* Si2H6* → SiH3SiH2* + H* on Rh(211) at an hfac precoverage of 1.7 nm⁻², 1.78 nm² cell, hfac: hexafluoroacetylacetonate: r2SCAN+rVV10//rev-vdW-DF2 (remark: the same calculation in rev-vdW-DF2 missed its lab check on clean surfaces' barriers; the layer rearranges into a higher form than its reference, and a lower one may exist; an adsorbate has partly split; an adsorbed state may be short-lived; the layer has a lower arrangement that the search missed; the search may have missed a lower arrangement of the layer; the saddle is mainly another motion than the bond's breaking; the slab's lower magnetic state isn't used) reverse activation barrier from the separately adsorbed products 3.58 eV